{"formula": "the gas-phase protolysis NiCp(NO) + N2H4 → Ni(NH2NH)(NO) + CpH", "xc": "r²SCAN-D4//ωB97X-D3(BJ)", "remark": "the same calculation in ωB97M-V missed its lab check on transition metals' reaction enthalpies; spin-contaminated", "reaction enthalpy at 298 K [kJ/mol]": 148.1}
{"formula": "protolysis reaction WCl₆(g) + (CH₃)₃CNH₂(g) → W((CH₃)₃CNH)Cl₅(g) + HCl(g)", "xc": "ωB97M-V//ωB97X-D3(BJ)", "remark": "this method missed its lab check on transition metals' reaction enthalpies", "reaction enthalpy at 298 K [kJ/mol]": -18.8, "Gibbs energy of reaction at 100 °C and 1 bar [kJ/mol]": -14.3, "Gibbs energy of reaction at 200 °C and 1 bar [kJ/mol]": -12.7, "Gibbs energy of reaction at 300 °C and 1 bar [kJ/mol]": -11.2, "Gibbs energy of reaction at 400 °C and 1 bar [kJ/mol]": -9.7}
{"formula": "the gas-phase protolysis Ti(NH2)2I2 + NH3 → Ti(NH2)3I + HI", "xc": "r²SCAN-D4//ωB97X-D3(BJ)", "remark": "the same calculation in ωB97M-V missed its lab check on transition metals' reaction enthalpies", "reaction enthalpy at 298 K [kJ/mol]": 69.3}
{"formula": "the gas-phase protolysis Al(C2H5)2F + HF → Al(C2H5)F2 + C2H6", "xc": "r²SCAN-D4//ωB97X-D3(BJ)", "reaction enthalpy at 298 K [kJ/mol]": -200.3}